First-principles data

[r2SCANh] Ca8Mg8(AsO4)7(PO4)F8 (C2): mass per unit volume = 3.76 g/cc, decomposition energy ΔEd (compound minus competing phases) = 0 meV atom⁻¹
[r2SCAN+rVV10] CuCd2GaSe4 (I-42m): mass per unit volume = 5.64 g/cc, decomposition energy ΔEd (compound minus competing phases) = 21 meV atom⁻¹, cohesive energy = 3.19 eV atom⁻¹
[r²SCAN] AuIn₂Ni (P-3m1): mass per unit volume = 10.22 g/cc, decomposition energy ΔEd (compound minus competing phases) = 30 meV atom⁻¹, DOS at the Fermi level = 0.40 per eV per atom
[r²SCAN] InO₁₉Ta₇ (P-6c2): mass per unit volume = 8.43 g/cc, decomposition energy ΔEd (compound minus competing phases) = 32 meV atom⁻¹, cohesive energy = 7.11 eV atom⁻¹
[r²SCAN] Al₉Tb₂Ti (P4/mmm): mass per unit volume = 4.72 g/cc, decomposition energy ΔEd (compound minus competing phases) = 44 meV atom⁻¹, DOS at the Fermi level = 0.25 per eV per atom
[r²SCAN] Ca3Pt2Al3 (Cmcm): mass per unit volume = 5.42 g/cc, decomposition energy ΔEd (compound minus competing phases) = 28 meV atom⁻¹, cohesive energy = 4.39 eV atom⁻¹, DOS at the Fermi level = 0.45 per eV per atom
[PBEsol] C₃Cr₂Hf₂ (C2/m): mass per unit volume = 10.39 g/cc, decomposition energy ΔEd (compound minus competing phases) = 41 meV atom⁻¹, DOS at the Fermi level = 0.63 per eV per atom
[r2SCAN+rVV10] C₂Hf₃Zr (R-3m): mass per unit volume = 10.87 g/cc, decomposition energy ΔEd (compound minus competing phases) = 20 meV atom⁻¹, cohesive energy = 7.68 eV atom⁻¹, DOS at the Fermi level = 0.31 per eV per atom
[r²SCAN] NdMgCu4 (F-43m): mass per unit volume = 7.31 g/cc, decomposition energy ΔEd (compound minus competing phases) = 0 meV atom⁻¹, DOS at the Fermi level = 0.44 per eV per atom
[r²SCAN] Ba₂C₆MgN₆O₆ (R-3): mass per unit volume = 3.83 g/cc, decomposition energy ΔEd (compound minus competing phases) = 3 meV atom⁻¹, cohesive energy = 5.94 eV atom⁻¹
[r2SCAN+rVV10] CsS₂Yb (P6₃/mmc): mass per unit volume = 5.51 g/cc, decomposition energy ΔEd (compound minus competing phases) = -20 meV atom⁻¹, cohesive energy = 4.23 eV atom⁻¹, DOS at the Fermi level = 0.42 per eV per atom
[r2SCAN+rVV10] orthorhombic ZnSb (Pbca): mass per unit volume = 6.46 g/cc, decomposition energy ΔEd (compound minus competing phases) = -13 meV atom⁻¹, cohesive energy = 2.29 eV atom⁻¹; vs experimental value: density 6.383 g/cm³